Computed values

At the r²SCAN level, the (001) surface plane of Ag2LaSi2 (I4/mmm) (terminated by a half-occupied layer of Ag, with Si beneath) shows a work function of 3.6 eV.
According to r²SCAN, murchisite (Cr5S6) (P-31c) has an energy of formation of -1.0 eV/atom.
At the r2SCAN+rVV10 with HSE06 band edges level, S on P's site in Ba3Sn2P4 (P21/c) (site 4e at 0.07 0.68 0.2, in the growth that favours it most) (remark: further charges may be stable) shows a formation energy with Fermi level at valence band top (charge +1) of -0.15 eV and a formation energy with Fermi level at valence band top (charge -1) of 2.29 eV.
At the r2SCAN+rVV10 level, PtCa3Sr (Pmn21) shows a states at Fermi level with spin-orbit coupling of 0.61 per eV per atom.
At the r²SCAN level, the (101) surface of keatite (SiO2) (P43212) (ending in SiO over O) shows a surface energy of 1.9 J/m2. Measurements on SiO2 (phase not stated) find a mean surface energy of 0.2577 J/m² (powder, filler surface in air, sum of dispersion and polar components, gravimetric wetting measurement).
At the r²SCAN level, the (210) surface plane of Cd4MgO5 (I-4) (O-terminated, with MgCd4O3 beneath) shows an outer atoms move out from slab middle (O) of -0.04 Å.
According to r²SCAN, a neutral O monovacancy (VO) in junitoite (CaZn2Si2O7·H2O) (4a site (0, 0, 0.27), O-rich conditions) has a defect formation energy of 3.4 eV.
At the r2SCAN with HSE06 band edges level, N replacing O (NO) in alpha-GaAgO2 (assuming phase equilibrium with the bulk decomposition products) (remark: further charges may be stable) shows a formation energy with Fermi level at valence band top (charge +1) of 5.52 eV and a formation energy with Fermi level at valence band top (charge -1) of 5.53 eV.
According to DD-RSH-CAM, C replacing O (CO) in theta-Al2O3 (Wyck. 4i, x/a = 0.5, y/b = 0, z/c = 0.76) (remark: further charges may be stable) has a zero phonon line (electron capture at charge +1) of 4.97 eV, a relaxation energy (electron capture at charge +1) of 1.75 eV, a mean phonon energy (electron capture at charge +1) of 90 meV, a lower bound on the Huang Rhys factor (electron capture at charge +1) of 19.5, a classical barrier to nonradiative capture (electron capture at charge +1) of 1.48 eV and an emission peak if radiative (electron capture at charge +1) of 3.22 eV.
At the r²SCAN level, the (111) surface plane of Tl5Tb3 (Cmcm) (Tl-terminated, with Tl and Tb beneath) shows a work function of 3.9 eV.
At the r2SCAN with HSE06 band edges level, a S self-interstitial (S(i)) in Zn5SeS4 (I-4m2) shows a zero phonon line (electron capture at charge +1) of 2.51 eV, a relaxation energy (electron capture at charge +1) of 0.42 eV, a mean phonon energy (electron capture at charge +1) of 34 meV, a lower bound on the Huang Rhys factor (electron capture at charge +1) of 12.6, a classical barrier to nonradiative capture (electron capture at charge +1) of 2.58 eV and an emission peak if radiative (electron capture at charge +1) of 2.09 eV.
According to r²SCAN, the (11-21) surface of YbZn2As2 (P-3m1) (ending in Zn over As) has an outer atoms move out from slab middle (Zn) of -0.41 Å.
According to r²SCAN, the (101) surface of Ag2GaBSe4 (I-4) (ending in Ag over Se and Ag, from the bulk band edges) has an ionization energy of 5.2 eV.
According to r²SCAN, the (211) surface plane of Pu2C3-type Y2C3 (Y-terminated, with Y and C beneath) has a work function of 3.1 eV.
According to HSE06, the Li–Ca complex (LiAl–CaAl) in AlN has a binding energy (positive if they attract) (Fermi level at mid-gap) of -0.86 eV, a binding energy (positive if they attract) (Fermi level at the conduction band's bottom) of -0.86 eV and a binding energy (positive if they attract) (between neutral defects) of 1.17 eV.
According to HSE06, a disordered solid solution of GdTi0.75Cr0.25O3 (Pnma) has a computed band gap of 2.1 eV.